Computed values

Formula; Case; Method; Remark; Log10 of the rate of crossing the barrier in s⁻¹ (from the gas at 1 Torr, per free site, 200 °C); Log10 of the rate of crossing the barrier in s⁻¹ (from the gas at 1 Torr, per free site, 300 °C); Log10 of the rate of crossing the barrier in s⁻¹ (from the gas at 1 Torr, per free site, 400 °C); Log10 of the rate constant of crossing the barrier in s⁻¹ (from the adsorbed state, 100 °C); Log10 of the rate constant of crossing the barrier in s⁻¹ (from the adsorbed state, 200 °C); Log10 of the rate constant of crossing the barrier in s⁻¹ (from the adsorbed state, 300 °C)
α-cristobalite SiO2(101) with 4.9 single silanols per nm²; "reaction O-AlMe(OiPr)* + NH3 → O-AlMe(NH2)* + iPrOH (co-reactant's ligand exchange; following O-H* + AlMe2(OiPr) → O-AlMe(OiPr)* + CH4; the grafted Al is bonded to one O and one OH of the surface), 1.63 nm² cell"; transition-state theory on r2SCAN+rVV10; this method missed its lab check on barriers; 4.6; 4.2; 3.9; 5.0; 6.4; 7.4